Simulation summary

compound, symmetry, system, experiment, functional, remark, result
trigonal Ni2Ag2In5Bi, P3m1, -, -, SevenNet-0 (machine-learned potential), -, elastic stiffness c11 73.28 GPa; elastic stiffness c12 65.12 GPa; elastic stiffness c13 47.51 GPa; elastic stiffness c33 67.01 GPa; elastic stiffness c44 5.38 GPa
triclinic In12C2P3N, P1, -, -, PBEsol, -, calculated E_gap 0.00 eV
B1 silver bromide, -, "oxygen-for-bromine substitution (O(Br)), 1 out of 16", -, r²SCAN, -, average distance from the dopant site to its 6 nearest neighbors 2.362 angstrom; relative change in volume per atom -2.850 %
RbKAuSb, Ama2, "neutral H interstitial, 32-atom cell, from the pure elements", -, LDA, doubtful: it includes the strain energy of another functional's geometry, E_form 0.89 eV
monoclinic Pd4Cu3Sn2, C2/m, -, -, PET-MAD-S 1.6 (machine-learned potential), -, VRH shear modulus G 26.88 GPa; polycrystalline Young's modulus (Hill) 75.28 GPa; Poisson's ratio νH in the Hill approximation 0.400; polycrystalline longitudinal sound velocity 3.928 km/s; polycrystalline shear wave velocity 1.601 km/s; ΘD (elastic) 218.7 K
ScAu, Pm-3m, "(110) surface, 14.2 Å film", -, HSEsol, doubtful: it includes the strain energy of another functional's geometry, surface energy γ 1.34 J/m^2
Ca2ScSbO6, P21/c, "Sn substituting for Sb, 1 in 4", -, r²SCAN, doubtful, substitution energy 2.11 eV
hexagonal CoCu2, P-6m2, "(11-20) slab, slab thickness = 3.7 Å", -, PET-OMat-S (machine-learned potential), -, surface energy γ 1.90 J/m^2
orthorhombic ordered Al0.75In0.25P0.25As0.25Sb0.5, Amm2, -, -, r²SCAN, -, reciprocal of the direction-averaged inverse hole effective mass 0.215 m0; VRH shear modulus G 34.94 GPa; polycrystalline Young's modulus (Hill) 88.39 GPa; excess enthalpy over a mechanical mixture of Amm2 Al4PAsSb2 and Amm2 In4PAsSb2 20.22 meV atom⁻¹; Poisson's ratio νH in the Hill approximation 0.265; calculated Vickers hardness (empirical relation) 5.275 GPa
tetragonal Hf3Ti4N7, I4mm, "zirconium-for-titanium substitution (Zr(Ti)) (site 4 of 4), 25% Zr-doped", -, AM05, -, density of states within about 0.4 eV of the Fermi energy 0.365 states/eV per atom
tetragonal Y4PtIn3, P4/mmm, -, -, PET-OMAD-S (machine-learned potential), -, VRH shear modulus G 26.06 GPa; polycrystalline Young's modulus (Hill) 69.18 GPa; elastic stiffness c11 92.56 GPa; elastic stiffness c12 44.80 GPa; elastic stiffness c13 61.61 GPa; elastic stiffness c33 79.46 GPa
rhombohedral Ba2RuAlO6, R-3m, -, -, r²SCAN, not the ground state, a-axis lattice constant 5.691 angstrom; c 27.97 angstrom
trigonal Co6NiGe4, P3m1, "neutral vacancy on the germanium sublattice (V(Ge)) (next to 10 Co), 33-atom host supercell", -, PBEsol, -, average outward displacement of the defect's nearest neighbors -0.118 angstrom; largest host-atom relaxation distance 1.195 angstrom
triclinic InSe3, P1, -, -, rVV10, -, calculated E_gap 0.32 eV
LaV2Si2C, P4/mmm, "Al substituting for Si, 1 in 8", -, r2SCAN+SOC, -, density of states within about 0.4 eV of the Fermi energy 0.595 states/eV per atom
orthorhombic sodium aurate (NaAuO2), Cmcm, "(100) slab, slab thickness = 7.2 Å", -, PBEsol, -, ionisation energy 4.58 eV
InAlSe2, P-1, "(110) surface, 14.1 Å film", -, HISS, -, ionisation energy 5.37 eV
monoclinic TaNb2W8, C2/m, -, -, HSEsol, -, calculated E_gap 0.00 eV
cubic BaLa2O4, Fd-3m, "rubidium-for-barium substitution (Rb(Ba)), 1 out of 4", -, PBEsol, -, substitution energy 4.38 eV
B2 CoFe, Pm-3m, "iridium-for-cobalt substitution (Ir(Co)), 1 out of 16", -, PBEsol, -, density of states within about 0.4 eV of the Fermi energy 0.900 states/eV per atom; spin polarisation near the Fermi level -62.49 %; net spin magnetization integrated over the cell 70.62 Bohr magnetons; maximum atom-resolved spin moment 2.774 Bohr magnetons
Cu8Zn2GaGe, P-1, -, -, r²SCAN, -, density of states within about 0.4 eV of the Fermi energy 0.252 states/eV per atom
RbGeVCl6, P312, "neutral Cl interstitial, 27-atom cell", -, PBEsol, -, net spin magnetization integrated over the cell 5 Bohr magnetons; maximum atom-resolved spin moment 1.573 Bohr magnetons
orthorhombic LaRhNiP2, Cmme, "cobalt-for-nickel substitution (Co(Ni)), 1 out of 6", -, HSE06, -, density of states within about 0.4 eV of the Fermi energy 0.279 states/eV per atom
orthorhombic barium zinc oxysulfide (BaZnOS), Pca2_1, "(100) slab, slab thickness = 12.5 Å", bulk BaZnOS (orthorhombic): band gap = 3.9 eV, HSEsol, "doubtful: differences from other cells or methods may come from unequal k-meshes, smearings or other settings", calculated E_gap 3.09 eV
tetragonal V3W3N4, P4mm, -, -, r2SCAN+SOC, -, density of states within about 0.2 eV of the Fermi energy 0.436 states/eV per atom
rhombohedral Ti2Pt3Zn2, R-3m, "(0001) slab, slab thickness = 13.2 Å", -, r2SCAN+SOC, -, calculated E_gap 0.00 eV
cubic indium (In), P4_132, "(001) slab, slab thickness = 8.1 Å", In (I4/mmm): mean surface energy = 0.63 J/m² (generally measured just below the melting point), r2SCAN+rVV10, -, surface energy γ 0.48 J/m^2
hexagonal Mg6CuGa2, P-62m, "neutral vacancy on the magnesium sublattice (V(Mg)) (13-fold site), 27-atom simulation cell, with respect to the elemental phases", -, optB86b-vdW, doubtful: it includes the strain energy of another functional's geometry, E_form 0.82 eV
tetragonal LaSc2Ga2, I4/mmm, "(100) slab, slab thickness = 8.8 Å", -, rMS-RPBEl, -, density of states within about 0.2 eV of the Fermi energy 1.130 states/eV per atom
monoclinic hafnium tritelluride (HfTe3), P2_1/m, "titanium-for-hafnium substitution (Ti(Hf)), 1 out of 8", -, optB88-vdW, -, density of states within about 0.4 eV of the Fermi energy 0.330 states/eV per atom
trigonal Y3Pd2Zn, P-3m1, "(10-10) slab, slab thickness = 8.5 Å", -, HISS, -, workfunction 3.29 eV
Ba2Ag2Zn4GaPb, C2, -, -, MS1, doubtful: it includes the strain energy of another functional's geometry, excess enthalpy over a mechanical mixture of Imm2 BaAgZn2Ga and Imm2 BaAgZn2Pb -13.69 meV atom⁻¹